When the Mg₂Ta₂O₇(010) surface (P-1) (film thickness 15.4 Å) is calculated with hybrid DFT (HSE06), the mean distance to the nearest neighbour is 1.912 Å, the distance between the film's outermost nuclei is 14.25 Å and the shortest distance between two atoms is 1.825 Å.

When the CrRh₂Te₄(001) surface (C2/m) (film thickness 17.8 Å) is calculated with DFT-PBEsol, the mean distance to the nearest neighbour is 2.609 Å, the distance between the film's outermost nuclei is 16.88 Å and the shortest distance between two atoms is 2.549 Å.

When the CdZn₄SSe₄(100) surface (I-4m2) (film thickness 6.0 Å) is calculated with hybrid DFT (HSE06), the mean distance to the nearest neighbour is 2.413 Å, the distance between the film's outermost nuclei is 4.534 Å and the shortest distance between two atoms is 2.308 Å.

When the HfCoAl₂(001) surface (Cmcm) (film thickness 9.9 Å) is calculated with DFT (r2SCAN), the mean distance to the nearest neighbour is 2.459 Å, the distance between the film's outermost nuclei is 9.060 Å and the shortest distance between two atoms is 2.384 Å.

We ran DFT (r2SCAN) on the (100) surface of YIr3 (C2/m) (12.9 Å film) and found that its mean distance to the nearest neighbour is 2.664 Å, its distance between the film's outermost nuclei is 11.58 Å and its shortest distance between two atoms is 2.473 Å.

When the ordered InP₀.₅As₀.₅(010) surface (Cm) (film thickness 10.6 Å) is calculated with hybrid DFT (HSE06), the mean distance to the nearest neighbour is 2.560 Å, the distance between the film's outermost nuclei is 9.084 Å and the shortest distance between two atoms is 2.511 Å.

We ran DFT (r2SCAN) on the (110) surface of Hf5Rh4Cu (P4/mmm) (9.2 Å film) and found that its mean distance to the nearest neighbour is 2.706 Å, its distance between the film's outermost nuclei is 7.050 Å and its shortest distance between two atoms is 2.621 Å.

When the ordered Mg₀.₅Hg₀.₅Se(110) surface (I-42d) (film thickness 4.2 Å) is calculated with hybrid DFT (HSE06), the mean distance to the nearest neighbour is 2.525 Å, the distance between the film's outermost nuclei is 2.632 Å and the shortest distance between two atoms is 2.502 Å.